DFT results

r²SCAN+rVV10 gives an O DB with two Hf back bonds near the amorphous HfO2/monolayer WS2 interface (within non-crystalline HfO2, 1.2 Å from interface no. 1) (remark: one site in one model; one charge is only metastable; the same calculation in HSE06 missed its lab check) a trap level E_t(0/-1) measured from E_V of the WS2 monolayer of -0.22 eV.